Simulation summary

We ran r²SCAN+rVV10 on BaSnTe2 (P2_1/c, no. 14) and found that its splitting of the top two valence bands is 0.00 eV.
We ran r²SCAN+rVV10 on C8H8I2 (P2_1/c, no. 14) and found that its splitting of the top two valence bands is 0.00 eV.
When anti-Ruddlesden-Popper Sr4Sb2O (I4/mmm, no. 139) is calculated with r²SCAN+rVV10, the splitting of the top two valence bands is 0.00 eV.
When Cs2LiVO4 (Cmc2_1, no. 36) is calculated with r²SCAN, the splitting of the top two valence bands is 0.00 eV.
When C10H17N3O4 (P21) is calculated with r²SCAN+rVV10, the splitting of the top two valence bands is 0.00 eV.
When CaLa4Cu6S10 (P-1) is calculated with r²SCAN, the splitting of the top two valence bands is 0.02 eV.
We ran r²SCAN+rVV10 on CsBaSb (P4/nmm, no. 129) and found that its splitting of the top two valence bands is 0.00 eV.
We ran r²SCAN on Sc2Se3 (scandium(III) selenide) (R-3, no. 148) and found that its splitting of the top two valence bands is 0.00 eV.
We ran r²SCAN on NaErP2S6 (P-1, no. 2) and found that its splitting of the top two valence bands is 0.10 eV.
We ran r²SCAN+rVV10 on LaAuS2 (Pnnm, no. 58) and found that its splitting of the top two valence bands is 0.00 eV.
We ran r²SCAN+rVV10 on C16H14O2S (P-1, no. 2) and found that its splitting of the top two valence bands is 0.22 eV.
We ran r²SCAN+rVV10 on K2Mg2SbAs (P4mm, no. 99) and found that its splitting of the top two valence bands is 0.00 eV.